Simulation summary

| crystal | space group | method | result |
|---|---|---|---|
| Y$_{2}$IrO$_{6}$ | No. 136 | r²SCAN | electric field gradient V$_{zz}$ at Ir -4.82 ×10²¹ V/m²; asymmetry parameter of the electric field gradient at Ir 0.10; magnitude of C$_{Q}$(Ir) 95.2 MHz; position of the highest-frequency peak in the iridium NQR spectrum 47.7 MHz |
| Ca$_{8}$MgAu$_{2}$ | No. 12 | r²SCAN | electric field gradient V$_{zz}$ at Au -4.92 ×10²¹ V/m²; asymmetry parameter of the electric field gradient at Au 0.27 |
| LaIr$_{6}$Ge$_{3}$Si | No. 187 | r²SCAN | electric field gradient V$_{zz}$ at Si 0.97 ×10²¹ V/m² |
| Ba$_{3}$YFe$_{2}$O$_{8}$ | No. 164 | HSE06 | largest sphere-integrated Fe moment magnitude 3.79 Bohr magnetons; largest sphere-integrated O moment magnitude 0.22 Bohr magnetons |